the gas-phase protolysis Al(CH3)3 + N2H4 → Al(NH2NH)(CH3)2 + CH4 by transition-state theory with Eckart tunneling on PBE0-D3(BJ)//ωB97X-D3(BJ) (remark: the same calculation in ωB97M-V missed its lab check on rates) → log₁₀ of the rate coefficient in cm³ molecule⁻¹ s⁻¹ at 100 °C in the high-pressure limit -15.0, log₁₀ of the rate coefficient in cm³ molecule⁻¹ s⁻¹ at 200 °C in the high-pressure limit -14.7, log₁₀ of the rate coefficient in cm³ molecule⁻¹ s⁻¹ at 300 °C in the high-pressure limit -14.5, log₁₀ of the rate coefficient in cm³ molecule⁻¹ s⁻¹ at 400 °C in the high-pressure limit -14.3
amorphous In-Ga-O with In:Ga = 2:1, O atom (bonded to 2 In and 1 Ga; 3.49 Å from the defect) at an O vacancy holding one H (charge -1; as H on metal; the missing O was bonded to 2 In and 1 Ga; nearest metals In at 1.4 Å, In at 1.9 Å, Ga at 2.2 Å, In at 3.4 Å and In at 3.4 Å) by r2SCAN (remark: not checked against measurements; a learned potential made the glass; metals trap two of the electrons, and in HSE06 such forms are almost never as stable as charge +1; without the cell's charged background, about 0.2 eV higher per unit of positive charge; with the core hole its sign may differ) → O 1s binding energy shift in the initial-state approximation, relative to the O mean in the pristine film 0.17 eV, O 1s binding energy shift in the initial-state approximation, relative to the same atom without the defect 0.11 eV
isolated Be⁰–B⁰ atom pair, lowest electronic state found, interaction energy divided by the bare nuclear Coulomb repulsion by scalar-relativistic r2SCAN (remark: not checked against measurements) → φ(r = 0.25 Å) 0.333, φ(r = 0.3 Å) 0.272, φ(r = 0.35 Å) 0.222, φ(r = 0.4 Å) 0.183, φ(r = 0.45 Å) 0.153, φ(r = 0.5 Å) 0.130
the gas-phase reaction AlMe2(NiPr2) → AlMe2 + NiPr2 by a collision-limit estimate on CCSD(T)//PBE0-D3(BJ) (remark: not checked against measurements) → upper-bound log10 k(p→∞) at 200 °C, with k in s⁻¹ -23.4, upper-bound log10 k(p→∞) at 300 °C, with k in s⁻¹ -15.8, upper-bound log10 k(p→∞) at 400 °C, with k in s⁻¹ -10.6
amorphous In-Ga-O with In:Ga = 1:1, In atom (bonded to 5 O; 2.95 Å from the defect) at interstitial H (charge -1; as H on metal; nearest metals Ga at 1.6 Å, In at 1.9 Å, Ga at 2.7 Å, In at 2.9 Å and Ga at 3.0 Å) by r2SCAN (remark: not checked against measurements; a learned potential made the glass; usually not the lowest form at this charge; without the cell's charged background, about 0.2 eV higher per unit of positive charge; with the core hole its sign may differ) → In 1s binding energy shift in the initial-state approximation, relative to the In mean in the pristine film -0.06 eV, In 1s binding energy shift in the initial-state approximation, relative to the same atom without the defect 0.08 eV
the aqueous cleavage of the Si-C bond of Si(OH)3-CH=CH2 (a cluster model of a low-k film, as made or after a plasma) by water, 3 further explicit waters, in pure water, an alternative to the lowest path found, direct path with no adduct by LC-ωPBE-D3(BJ)/SMD//B3LYP-D4 (remark: this method missed its lab check) → largest free energy barrier at 25 °C measured from the reactants or any preceding minimum 174.2 kJ/mol
gaseous TeO2(OH), name: hydroxodioxotellurium by ωB97X-D3(BJ) → Hirshfeld charge on Te 0.74 e, min. Hirshfeld charge, single terminal O on central Te -0.43 e, max. Hirshfeld charge per terminal O on central Te -0.18 e, Hirshfeld charge of the hydroxo ligand -0.12 e, integrated spin density on the Te atom (Hirshfeld partitioning) 0.04, lowest Hirshfeld atomic spin population of any monatomic O ligand on the central Te 0.06
gaseous Cu(P(CH3)3)(acac), acac: acetylacetonate by PBE0-D3(BJ) → distance from the Cu center to the coordinated O atom 1.961 Å, distance from the Cu center to the coordinated P atom 2.122 Å, partial charge on the central Cu from intrinsic atomic orbitals 0.63 e, central-atom Cu net charge from Bader charge analysis 0.54 e
amorphous Al2O3 with 7.2 OH/nm², reaction O-H* + MoO2Cl2 → O-MoO2Cl* + HCl at a full inhibitor layer of CF3C2H4SH (bound by CF3C2H4SH + OH* → C3H4SF3* + H2O; 2.7 per nm²), 1.11 nm² periodic slab model by optB88-vdW//r2SCAN+rVV10 (remark: not checked against measurements; one patch of a glass that a learned potential made; the slab has a lower form) → ΔE_rxn (separated reactants → adsorbed products) -0.19 eV
Mo(110), with half a layer of O in threefold hollows (2×1), surface Mo atom (bonded to O and 10 Mo, and to I of the adsorbate; 1.1 Å below the adsorbate-free surface's top heavy atom; one of 4 alike) beside intact adsorbed HfI4, coverage 0.89 per nm² by r2SCAN on r2SCAN+rVV10 geometries → ground-state Bader charge of Mo 0.39 e, Bader charge on core-ionised Mo, counting the hole's positive charge -0.06 e, full span of initial-state Mo 3d5/2 XPS shifts within the set of like atoms (highest − lowest) 0.22 eV
gas-phase reaction Ir(EtCp)(cod) + NH3 → Ir(NH2)(cod) + EtCpH, cod: 1,5-cyclooctadiene by ωB97M-V (remark: not checked against measurements; the saddle lies below the separated products; the barrier from the reactants' complex may be much higher) → apparent enthalpy barrier of the single step at 298 K, relative to infinitely separated reactants 151.4 kJ/mol, single-step Gibbs energy of the transition state relative to separated reactants at 298 K and 1 bar 199 kJ/mol, single-step Gibbs energy of the transition state relative to separated reactants at 500 K and 1 bar 232 kJ/mol, single-step Gibbs energy of the transition state relative to separated reactants at 700 K and 1 bar 264 kJ/mol, activation entropy at 298 K and 1 bar for a single step, relative to separated reactants -160 J/(mol K)
4H-silicon carbide, Mo_C center, polytype 4H, h site, charge q = +2, relaxed off-site into a configuration resembling Mo_i–V_C, free-carrier scattering omitted, defect density 1e20/cm³, temperature 300 K, relaxation-time approx. by HSE06 (partly with r2SCAN force constants) + T-matrix and Boltzmann transport (remark: the same calculation in r2SCAN missed its lab check on dopants that give free carriers; the defect's scattering is probably a little low; from a small supercell, whose images affect the defect strongly) → frequency up to which the spectral thermal conductivity integrates to 50% of κ_lat 2.1 THz, MFP at the 50% point of the phonon thermal conductivity accumulation function 2100 nm
a-InGaZnO4 cooled at a rate of 270 × 10¹² K/s, Ga atom (bonded to 5 O; 3.94 Å from the defect) at an O vacancy holding two H (charge +2; as one H on metal and a hydroxyl; the missing O was bonded to 3 Zn; nearest metals Zn at 1.8 Å, Zn at 2.2 Å, Zn at 2.5 Å, Zn at 3.2 Å and In at 3.7 Å) by r2SCAN (remark: such values missed their lab check; a learned potential made the glass) → ⁷¹Ga quadrupolar coupling constant C_Q -9.6 MHz, asymmetry ηQ of the quadrupole coupling tensor 0.57
ZnTe [F-43m], slip by 1/2[1-10] on (111), in the shuffle set by PBEsol on r2SCAN geometries (remark: not checked against measurements) → unstable stacking fault energy γ_usf with in-plane relaxation also allowed 632 mJ/m²
gas-phase reaction ReI(CO)5 → ReI(CO)4 + CO by ωB97M-V//PBE0-D3(BJ) (remark: not checked against measurements) → bond dissociation enthalpy (BDE) at 298 K 134.0 kJ/mol, reaction Gibbs free energy at 298 K and 1 bar 86 kJ/mol, reaction Gibbs free energy at 500 K and 1 bar 52 kJ/mol, reaction Gibbs free energy at 700 K and 1 bar 19 kJ/mol
diamond cubic silicon, S_Si center, minimum-energy configuration at every charge state by HSE06 → V_rel (q = 0) -1.4 Å³, rate of change of formation energy with (001) in-plane biaxial tensile strain at charge 0 10 meV/%, formation energy change per unit tensile strain under [110] uniaxial stress, defect charge 0 5 meV/%